Simulation summary

Within RPBE on r2SCAN+rVV10 geometries, a shorted MIM capacitor with a wurtzite Al0.67Sc0.33N(0001) dielectric and Pt(111) electrodes (8 cation planes thick, ordered alloy with zigzag chains of the rarer cation, fcc Pt strained to fit the film, abrupt single-domain model, polarized from bottom to top, with one added H atom in the layer of cation plane 2 from the bottom, one per 55 Å², neutral cell) (remark: not checked against measurements) is found to have a formation energy of the added H (relative to H2 at 0 K, uncorrected) of 0.29 eV. a polar Pca2_1 Hf0.5Zr0.5O2(001) slab between the (110) faces of two tungsten electrodes shorted together (8 cation planes, ordered alloy, coherently strained bcc W, abrupt single-domain, P (vs cubic fluorite) from bottom to top, H_i between cation planes 2 and 3 from the bottom, 1 per 79 Å², neutral cell) was studied in PBEsol on r2SCAN+rVV10 geometries (remark: not checked against measurements), where its formation energy of the added H (relative to H2 at 0 K, uncorrected) equals 0.93 eV.